Calculated properties

We ran r²SCAN molecular dynamics on one impact of a neutral 50 eV Ar atom on (100) surface of silicon, initially bare with p(2×2) buckled dimers, after addition of 13.5 fluorine atoms per square nanometer (incidence angle 55° to the normal, impact parameters 1.98 Å (F, 1.0 Å above the top) and 0.81 Å (F, 0.9 Å above the top), 0 K, depth zero at the highest host atom, positive inward, negative outward) (remark: one trajectory, not a mean) and found that its kinetic energy (KE) of the substrate atoms at a simulation time of 162.8 fs is 10.95 eV and its kinetic energy (KE) of the substrate atoms at a simulation time of 538.4 fs is 5.76 eV.
We ran G0W0@ωB97X-D3(BJ)//ωB97X-D3(BJ) on gaseous Hf(NHMe)(OMe)3 (name: trimethoxo(methylamido)hafnium) (remark: not checked against measurements) and found that its binding energy of occupied level 7 counted down from the HOMO, degenerate levels counted once is 13.8 eV, its binding energy of occupied level 8 counted down from the HOMO, degenerate levels counted once is 14.5 eV, its binding energy of occupied level 9 counted down from the HOMO, degenerate levels counted once is 15.1 eV, its binding energy of occupied level 10 counted down from the HOMO, degenerate levels counted once is 15.3 eV, its binding energy of occupied level 11 counted down from the HOMO, degenerate levels counted once is 15.3 eV and its binding energy of occupied level 12 counted down from the HOMO, degenerate levels counted once is 15.8 eV.
When a H–Mg defect pair (H_i–Mg_Si) in quartz (silica) in P3221, trigonal (lowest-energy configuration for each charge state) is calculated with hybrid DFT (HSE06) (remark: not checked against measurements), the acceptor ionization energy (0/-) is 1.99 eV, the ∂(ε(0/-1) − E_VBM)/∂P is -62 meV/GPa and the pressure coefficient of E_C − ε(0/-1) is 167 meV/GPa.
When a (001) superlattice of anatase TiO2 and ZrO2 (2 and 1 cation planes in turn, stress-free, space group C2/c, the ideal anatase cell's axes a ≤ b) is calculated with PBEsol on r²SCAN+rVV10 geometries (remark: this method missed its lab check), the optical dielectric constant along the a axis is 5.76, the ε^∞_bb is 5.76 and the optical permittivity ε_∞ along c is 5.34.
When Si on Al's site next to a vacancy of N in wurtzite AlN in P63mc (net spin 1 μB at charge +3 and 0 μB at charge +2, in a metastable form at charge +3) is calculated with DD-r²SCAN (remark: one charge is never the lowest (negative U); the pair isn't bound at some charges), the mass-weighted structural difference ΔQ = (Σ m_i ΔR_i²)^½ between charge states +3 and +2 is 2.73 amu^½ Å and the maximum ionic displacement between the +3 and +2 charge states is 0.39 Å.
We ran DFT (PBEsol) on the Σ5 (310)[001] symmetric tilt grain boundary in fcc Cu (pulled along its normal at 0 K with the lateral lattice held, 40-site bicrystal 3.6 Å across at its narrowest with boundaries 12 Å apart, 520 eV cutoff, strain counted from the clean bicrystal's length, tension positive) (remark: not fully relaxed) and found that its normal stress under 17.25% tensile strain is 11.9 GPa and its normal stress under 18% tensile strain is 12.3 GPa.
When aluminum arsenide in F-43m, cubic (stretched along [100] with all other stress components relaxed to a constant 2 GPa hydrostatic tension, stress and strain in excess of their hydrostatic values) is calculated with DFT (r2SCAN), the strain enthalpy at 1% tensile strain is 0.6 meV atom⁻¹, the strain enthalpy at 2.5% tensile strain is 3.8 meV atom⁻¹, the strain enthalpy at 5% tensile strain is 15.3 meV atom⁻¹, the strain enthalpy at 7.5% tensile strain is 34.9 meV atom⁻¹, the strain enthalpy at 10% tensile strain is 62.7 meV atom⁻¹ and the strain enthalpy at 12.5% tensile strain is 98.4 meV atom⁻¹.
We ran RPBE//rev-vdW-DF2 on the splitting of surface-bound CH3CH(CH3)OH into surface-bound CH3CH(CH3)O and H on the molybdenum (110) surface already carrying 2.3 ethylcyclopentadienyl ligands per square nanometer (1.75 nm² of surface per periodic cell) (remark: the reactant is unbound in this method, so this means little) and found that its activation barrier relative to the adsorbed reactant is 0.58 eV.
We ran hybrid DFT (HSE06) on a substitutional Al impurity at the C site (Al_C) in 4H-silicon carbide (at a cubic (k) C lattice site, total spin moment 0 μB in the +5 charge state and 1 μB in the +4 charge state) (remark: it has rearranged away from the named sites; an unsure charge correction; such values missed their lab check) and found that its full width at half maximum of the emission band at 0 K for electron capture at charge +5 is 0.39 eV.
When a Mg–Fe defect pair (Mg_Ga–Fe_Ga) in wurtzite gallium nitride in P63mc, hexagonal (charge -1, spin 5/2, about Cs symmetry, nucleus: Ga with 4 N at 1.94 to 1.95 Å, 3.19 Å from the atom with the most spin, mean of 2 alike) is calculated with DD-PBE0 on HSE06 geometries, the nuclear quadrupole coupling constant (NQCC) of gallium-69 is 1.52 MHz and the spin-up minus spin-down electron count in the atom's Voronoi cell is 0.009 electrons.
When the reaction SiH3N(CH3)2* → N(CH3)2* + SiH3* on Si-terminated NbSi2(10-12) precovered with 6.5 Br per nm² (1.53 nm² cell) is calculated with harmonic transition-state theory on RPBE//rev-vdW-DF2 (remark: the surface itself rearranges; may be too fast, as any rise to the separated fragments isn't counted), the log10(s_r) at 300 °C, with s_r the reactive sticking coefficient without blocking by the layer is -33.9.
We ran hybrid DFT (HSE06) on substitutional F on the O site in amorphous Ga-Zn-O (Ga:Zn = 1:1) (site: O, original coordination: 2 Ga (1.86, 1.87 Å) + 1 Zn (1.93 Å), Fermi level: CBM, reference states: ½F2 and ½O2) (remark: a learned potential made the glass; not checked against measurements; one site in one model; includes a lasting rearrangement of the glass) and found that its formation energy in charge state -1 is -0.42 eV.
When P_Nb in a-Ni60Nb40 (site-averaged) is calculated with PBEsol on r²SCAN geometries (remark: not checked against measurements; a learned potential made the glass; some hops differ from the host atom's; only 1 site gave a value; sites were chosen for an easy hop of the host's atom), the binding energy of the solute–V_Nb pair at neighbouring sites (positive = bound) is 0.00 eV.
When Se-doped 4H-SiC (P6₃mc, 3.0×10²¹ cm⁻³, 6.25% of C sites substituted) (uncharged dopants in a regular array, each on a hexagonal site next to 4 silicon atoms, r2SCAN lattice as before doping, 3m symmetry at the dopant, SOC ignored) is calculated with LAK on r²SCAN geometries (remark: not checked against measurements; the structure may be peculiar to so small a cell; another form is close in energy, and other methods may prefer it), the calculated doped-supercell band gap (filled to empty bands, sampled k-points) is 0.814 eV.
We ran RPBE ΔSCF on r²SCAN+rVV10 geometries on a surface W atom (bonded to O and 10 W, and to 2 O of the adsorbate; 1.1 Å below the adsorbate-free surface's top heavy atom) beside reacted RuO4 (split into O2Ru (on W) and 2 × O (on W)) on W(110), with half a layer of O in threefold hollows (2×1) (coverage 0.88 per nm²) (remark: its lab check passed, but had no case like this; other products may be lower) and found that its W 4f7/2 BE (vs. E_F, one-point calibration to experiment) is 31.91 eV and its W 4f7/2 CLS relative to the substrate component is 0.52 eV.
We ran DD-r²SCAN on a substitutional C impurity at the O site (C_O) in o-hafnium oxide in Pca21, orthorhombic (O site, CN = 4 (Hf), d_avg = 2.18 Å, M = 0 μB (q = +2), 1 μB (q = +1), metastable at q = +2) (remark: a lower electronic state was found; such values missed their lab check) and found that its full width at half maximum of the emission band at 0 K for electron capture at charge +2 is 0.56 eV and its FWHM at 0 K of the luminescence from hole capture by a centre of charge +1 is 0.54 eV.
When an H atom (neighbours Ga at 1.52 Å (which has 3 O), Zn at 2.18 Å (4 O); nearest O at 2.04 and 2.60 Å) at an O vacancy with one H 3.7 Å away (charge -1; as H on metal; the missing O was bonded to 1 In, 1 Ga and 2 Zn; the metals nearest to the vacant site are Ga at 1.2 Å, Ga at 1.7 Å, Ga at 2.8 Å, Zn at 3.0 Å and In at 3.3 Å) in amorphous InGaZnO4 (cooled at 3 K/ps) is calculated with LAK on r²SCAN geometries (remark: such values missed their lab check, which had only other elements; a learned potential made the glass; it may ionize in a larger cell; metals trap two of the electrons, and in HSE06 such forms are almost never as stable as charge +1), the ²H quadrupolar coupling constant (C_Q) is 0.082 MHz and the electric field gradient asymmetry parameter is 0.12.
We ran rev-vdW-DF2 on an ordered monolayer of the amine C10H6F17N (R-NH2 → RNH2*, R = 1H,1H,2H,2H-perfluorodecyl) on clean Ru(0001) (areal density 2.27 nm⁻², 1-molecule supercell) (remark: this kind of calculation missed its lab check) and found that its SAM thickness (uncoated surface's top atom to molecules' top atom, H atoms excluded) is 10.2 Å.
When TiO2 in P42/mnm (rutile-type structure, in shear on (010) along [001], other stresses relaxed) is calculated with DFT (r2SCAN) (remark: past the first instability in r2SCAN), the strain perpendicular to the slip plane at a shear strain of 24.5% is 3.5 %, the strain perpendicular to the slip plane at a shear strain of 28% is 4.4 %, the strain perpendicular to the slip plane at a shear strain of 31.5% is 5.1 %, the strain perpendicular to the slip plane at a shear strain of 33.4% is 5.4 %, the strain perpendicular to the slip plane at a shear strain of 35% is 5.6 % and the strain perpendicular to the slip plane at a shear strain of 36.8% is 6.3 %.
When an O atom (bonded to 3 Ga at 1.86 to 1.92 Å) in amorphous Ga-Zn mixed oxide with a molar Ga-to-Zn ratio of 2:1 (no defects, quench #5) is calculated with HSE06 on r²SCAN geometries (remark: such values missed their lab check; a learned potential made the glass), the C_Q (e²qQ/h) of ¹⁷O is 5.45 MHz.
When a Si-site vacancy (V_Si) in zircon-type hafnium silicate (charge +2, spin 2, about Cs symmetry, nucleus: Hf with 8 O at 2.06 to 2.30 Å, 4.68 Å from the atom with the most spin) is calculated with PBEsol on HSE06 geometries (remark: a lower, rearranged state exists; the state is in doubt), the spin-up minus spin-down electron count in the atom's Voronoi cell is -0.013 electrons.
When Al diffusion by exchange with a vacancy in trimolybdenum silicide in Pm-3n, cubic (Mo-substitutional, in a pair with V_Mo, rich limits at Δμ_i = 0 or zero vacancy formation energy, whichever is reached first, without other compounds) is calculated with optB86b-vdW on r²SCAN geometries (remark: the same calculation in r2SCAN missed its lab check; an upper bound; diffusion in real samples may be far faster), the diffusion activation energy at the equilibrium vacancy concentration under Mo-rich conditions is 4.13 eV and the diffusion activation energy at the equilibrium vacancy concentration under Si-rich conditions is 3.72 eV.
We ran DD-r²SCAN on a H–vacancy defect pair (H_i–V_Si) in β-silicon nitride in P63/m, hexagonal (total magnetic moment 1 μB for q = 0 and 0 μB for q = -1) and found that its acceptor ionization energy (0/-) is 1.72 eV and its (0/-) thermodynamic transition level below the conduction band edge is 5.24 eV.
When I in an interstitial position (I_i) in platinum dialuminide in Fm-3m, cubic (I_Pt plus the kicked-out Pt atom, p_HI = p_H2 = 1 bar, competing compounds not considered) is calculated with r²SCAN+rVV10 on rescaled r²SCAN geometries (remark: not checked against measurements; the lowest interstitial has a host atom off its site, which may take a high barrier to reach; in the undisturbed crystal it would dissolve less, bind to vacancies much more strongly and perhaps move faster), the log10 of the equilibrium concentration of dissolved I in atoms per host atom at 100 °C is -33.6, the log10 of the equilibrium concentration of dissolved I in atoms per host atom at 400 °C is -20.7 and the log10 of the equilibrium concentration of dissolved I in atoms per host atom at 800 °C is -14.6.